Calculated properties

compound  space group  case  method  remark  result  expt.
rhombohedral AgSbTe2  R-3m, rhombohedral  -  LDA (VWN)  -  density of states within about 0.2 eV of the Fermi level 0.281 states/eV per atom; mean Fermi velocity 7.204 10⁵ m/s  -
hexagonal S4VZr  P-6m2, hexagonal  (0001)-plane biaxial strain: +0.5%  PBE+D3(BJ)  -  density of states within about 0.2 eV of the Fermi level 0.340 states/eV per atom; spin polarisation near the Fermi level -52.03 %; largest spin moment on one atom 0.731 μB; energy relative to the unstrained cell 0.585 meV/atom; mean in-plane stress, positive in tension 0.969 GPa  -
B8 AlAs  -  -  LAK  -  density of states within about 0.2 eV of the Fermi level 0.124 states/eV per atom; energy relative to the wurtzite structure 416.2 meV/atom  -
trigonal MoNbS3Se  P3m1, trigonal  (0001)-plane biaxial strain: +2.4%  GFN1-xTB (tight binding)  -  density of states within about 0.2 eV of the Fermi level 0.788 states/eV per atom; energy relative to the unstrained cell 9.576 meV/atom; mean in-plane stress, positive in tension 3.419 GPa  -
orthorhombic CoFe2Ni  Pmmm, orthorhombic  -  r2SCAN+rVV10  -  density of states within about 0.2 eV of the Fermi level 0.785 states/eV per atom; mean Fermi velocity 3.587 10⁵ m/s; spin polarisation near the Fermi level -66.34 %; largest spin moment on one atom 2.791 μB  -
tetragonal HNiSnSr  P4/nmm, tetragonal  -  LDA  -  density of states within about 0.2 eV of the Fermi level 0.352 states/eV per atom  -
BaTi2HfO6  P4/mmm  -  r2SCAN+rVV10  -  density of states within about 0.2 eV of the Fermi level 0.455 states/eV per atom  -
Nb  Im-3m  -  MS2  -  density of states within about 0.2 eV of the Fermi level 1.506 states/eV per atom; mean Fermi velocity 5.655 10⁵ m/s  -
orthorhombic In2NSb  Pmn21, orthorhombic  -  rSCAN  doubtful  density of states within about 0.2 eV of the Fermi level 0.243 states/eV per atom  -
cubic Ba2O6RuTa  Fm-3m, cubic  -  r2SCAN  -  density of states within about 0.2 eV of the Fermi level 0.343 states/eV per atom; spin polarisation near the Fermi level -99.88 %; largest spin moment on one atom 0.768 μB  -
trigonal NNbTa  P31m, trigonal  -  BLYP  -  density of states within about 0.2 eV of the Fermi level 0.374 states/eV per atom  -
CsCl-type RuSi  Pm-3m, cubic  -  TPSS  -  density of states within about 0.2 eV of the Fermi level 0.145 states/eV per atom  -
cubic AgIn  Pm-3m, cubic  -  optB88-vdW  -  density of states within about 0.2 eV of the Fermi level 0.403 states/eV per atom; mean Fermi velocity 12.01 10⁵ m/s; energy relative to the P4/mmm structure 17.25 meV/atom  -
TaMoCN  P3m1  +3.6% shear strain between [0001] and [1-100]  PBEsol  -  density of states within about 0.2 eV of the Fermi level 0.257 states/eV per atom; mean Fermi velocity 3.613 10⁵ m/s; energy relative to the unstrained cell 11.47 meV/atom; shear stress 9.729 GPa  -
T-phase BiFeO3  -  with the lattice vectors of BiRuO3  PW91  -  density of states within about 0.2 eV of the Fermi level 0.545 states/eV per atom; spin polarisation near the Fermi level -53.48 %; largest spin moment on one atom 3.241 μB  unstrained BiFeO3 (perovskite, R3c): ordered moment = 3.7 μB (for Fe, neutron diffraction)
Sc6GaC2Bi  P4/mmm  +3% uniaxial strain along [001], other dimensions held  PBEsol  -  density of states within about 0.2 eV of the Fermi level 0.527 states/eV per atom; energy relative to the unstrained cell 10.70 meV/atom; uniaxial stress, positive in tension 6.213 GPa  -
hexagonal S4WZr  P-6m2, hexagonal  (0001)-plane biaxial strain: -2%  PBE+D3(BJ)  doubtful: the average over energy may be far from the value at the Fermi level itself, and can even change the other way  density of states within about 0.2 eV of the Fermi level 0.168 states/eV per atom  -
tetragonal As2BaCoFe  I-4m2, tetragonal  +2.4% equibiaxial strain in (100), other strain components zero  PBE  -  density of states within about 0.2 eV of the Fermi level 0.595 states/eV per atom; energy relative to the unstrained cell 11.93 meV/atom; mean in-plane stress, positive in tension 3.881 GPa  -
tetragonal RhTi  P4/mmm, tetragonal  (001)-plane biaxial strain: +3.6%  r2SCAN  -  density of states within about 0.2 eV of the Fermi level 1.281 states/eV per atom; mean Fermi velocity 3.569 10⁵ m/s; energy relative to the unstrained cell 13.49 meV/atom; mean in-plane stress, positive in tension 2.891 GPa  -
MgCuPI  P4/mmm  -  PBE+D3  -  density of states within about 0.2 eV of the Fermi level 0.580 states/eV per atom; mean Fermi velocity 4.561 10⁵ m/s  -
Zr4TiN5  R-3m  -  SCAN  -  density of states within about 0.2 eV of the Fermi level 0.345 states/eV per atom  -
tetragonal FeMn  P4/mmm, tetragonal  -4.5% equibiaxial strain in (100), other strain components zero  PBEsol  doubtful  density of states within about 0.2 eV of the Fermi level 1.341 states/eV per atom; mean Fermi velocity 3.544 10⁵ m/s; energy relative to the unstrained cell 113.8 meV/atom; mean in-plane stress, positive in tension -44.86 GPa  -
hexagonal Au5Ba  P6/mmm, hexagonal  -  revPBE  -  density of states within about 0.2 eV of the Fermi level 0.445 states/eV per atom  -
VReS4  P-6m2  -  LDA  -  density of states within about 0.2 eV of the Fermi level 0.853 states/eV per atom  -